First-principles data

rev-vdW-DF2 predicts that the reaction 1/2 [RuF5]2(g) + 5/4 [AlH(CH3)2]2(g) → Ru(s) + 5/2 Al(CH3)2F(g) + 5/2 HF(g) (remark: this method missed its lab check, putting depositions too far uphill) has an electronic reaction energy of -6.26 eV, a reaction free energy with each gas at 1 bar (200 °C) of -8.66 eV, a reaction free energy with each gas at 1 bar (300 °C) of -9.16 eV and a reaction free energy with each gas at 1 bar (400 °C) of -9.66 eV.
rev-vdW-DF2 predicts that the Mo(CO)6/N2O process for Mo, Mo(CO)6(g) + 6 N2O(g) → Mo(s) + 6 CO2(g) + 6 N2(g) (remark: this method missed its lab check, putting depositions too far uphill) has an electronic reaction energy of -15.75 eV, a reaction free energy with each gas at 1 bar (200 °C) of -18.99 eV, a reaction free energy with each gas at 1 bar (300 °C) of -19.62 eV and a reaction free energy with each gas at 1 bar (400 °C) of -20.26 eV.
optB88-vdW//rev-vdW-DF2 gives the reaction Rh(acac)3(g) + 3/2 BH3(g) → Rh(s) + 3/2 BH2OC(CH3)(CHC(CH3)(O))(g) + 3/2 Hacac(g) (Hacac: acetylacetone (enol), acac: acetylacetonate) (remark: this method missed its lab check, putting depositions too far uphill) an electronic reaction energy of -3.08 eV, a reaction free energy with each gas at 1 bar (200 °C) of -3.56 eV, a reaction free energy with each gas at 1 bar (300 °C) of -3.67 eV and a reaction free energy with each gas at 1 bar (400 °C) of -3.78 eV.
RPBE//rev-vdW-DF2 predicts that the reaction Ir(acac)3(g) + 57/2 O3(g) → Ir(s) + 9 CO2(g) + 6 CO(g) + 57/2 O2(g) + 21/2 H2O(g) (acac: acetylacetonate) (remark: this method missed its lab check, putting depositions too far uphill) has an electronic reaction energy of -95.20 eV, a reaction free energy with each gas at 1 bar (200 °C) of -112.79 eV, a reaction free energy with each gas at 1 bar (300 °C) of -116.43 eV and a reaction free energy with each gas at 1 bar (400 °C) of -120.00 eV.
rev-vdW-DF2 predicts that the reaction 2 Ru(chd)(CO)3(g) + 3 SiH4(g) → Ru2Si3(s) + 2 C6H6(g) + 6 CO(g) + 8 H2(g) (chd: 1,3-cyclohexadiene) (remark: this method missed its lab check, putting depositions too far uphill) has an electronic reaction energy of 1.60 eV, a reaction free energy with each gas at 1 bar (200 °C) of -6.01 eV, a reaction free energy with each gas at 1 bar (300 °C) of -7.39 eV and a reaction free energy with each gas at 1 bar (400 °C) of -8.79 eV.
r2SCAN+rVV10//rev-vdW-DF2 gives the reaction 3 Ni2Si(s) + Si3H8(g) → 6 NiSi(s) + 4 H2(g) (remark: not checked against measurements) an electronic reaction energy of -1.71 eV, a reaction free energy with each gas at 1 bar (200 °C) of -3.09 eV, a reaction free energy with each gas at 1 bar (300 °C) of -3.33 eV and a reaction free energy with each gas at 1 bar (400 °C) of -3.59 eV.